Simulation summary

| Formula | Space group | Method | Maximum phonon frequency [1/cm] | Frequency of the highest longitudinal optical (LO) mode at the Γ point [1/cm] | ⟨ω_ph⟩ [1/cm] | Debye temperature θ_D from the average phonon frequency [K] | max. phononic bandgap width [1/cm] | Vibrational zero-point energy [meV atom⁻¹] |
|---|---|---|---|---|---|---|---|---|
| Rb2CuCl4 | Cmce | r2SCAN+rVV10 | 311 | 311 | 129 | 248 | 37 | 24.0 |